Eu₂Mg₇Pr₂Ge₆ in C2/m, no. 12 was studied in PBE+U, where its lattice parameter a equals 16.83 angstrom, its unit-cell parameter b equals 4.490 angstrom, its c-axis lattice parameter equals 12.56 angstrom and its angle β between the conventional lattice vectors a and c equals 121.5 degrees. Within r2SCAN, HfZr2TiN4 in Pmm2 (+1% biaxial strain in the (001) plane) is found to have a lattice parameter a of 3.151 angstrom, a unit-cell parameter b of 5.438 angstrom, a c-axis lattice parameter of 5.368 angstrom, a density ρ of 8.390 g/cm3, a mean NN distance of 2.226 angstrom and a shortest N nearest-neighbour distance of 2.198 angstrom.